Ni3Au2CuSn6 (space group P-31m) / PBEsol / V/N 19 Å^3/atom
monoclinic LaCoC (space group #14) / LDA / ΔE_f -0.2 eV atom⁻¹
(101̄1) rhombohedral Au₈AgZn₆ surface (space group #148), film thickness 11.9 Å / PBEsol (remark: doubtful: the cells may differ in a second way, such as a distortion that only some of them made, so their differences needn't come from the stated change) / surface energy 0.7 J m⁻²
tetragonal TaWMo₃ (space group #107) / r2SCAN / ΔE_f -0.1 eV atom⁻¹
(010) triclinic CsS₃ surface (space group #2), film thickness 9.1 Å / rMS-RPBEl / electron affinity (EA) 1.9 eV
tetragonal FrInO₂ (space group #122) / vdW-DF-cx (remark: doubtful: it includes the strain energy of another functional's geometry) / ΔE_f -1.6 eV atom⁻¹
rhombohedral Mg₂FeCo₃ (space group #166), Ga_Co, 1 of 12 replaced / PBEsol / a-axis length 4.832 angstrom / lattice constant c 11.61 angstrom / mean dopant–neighbour distance over the 6 closest atoms 2.435 angstrom / per-atom volume change ΔV/V_0 1.590 %
monoclinic Ag₂HgGeS₂Se₂ (space group #5), neutral Se_S, supercell size: 32 atoms / r²SCANh / calculated largest gap near E_F 0.800 eV / calculated highest occupied to lowest unoccupied eigenvalue gap 0.800 eV
rhombohedral La₃Pt₈Ni (space group #166), Y_La (20-fold site), 1 of 12 replaced / PBEsol / density of electronic states g(E) within roughly 0.4 eV on either side of the Fermi level 0.677 states/eV per atom
AgNbS3 (space group Cmcm) / PET-OMAD-S (machine-learned potential) / θ_D from elastic constants 288.2 K
(100) monoclinic CsVS₂ surface (space group #15), film thickness 10.2 Å / PBEsol / magnetic moment 0.1 μB/atom
ZrW4Mo5 (space group P4/mmm), (101) surface, 12.4 Å film / r2SCAN / density of electronic states g(E) within roughly 0.2 eV on either side of the Fermi level 0.704 states/eV per atom